Task: estimate the r2SCAN meta-GGA result for La₄SnSbTe₂ (P2/m, #10).
Answer: atomic volume 35.2 Å^3/atom

Task: estimate the DFT (PBEsol) result for Sr₂TeSeV₄O₁₆ (C2/m, #12) (at 3 GPa) (remark: doubtful).
Answer: harmonic mean of the directional hole effective masses 2.214 m0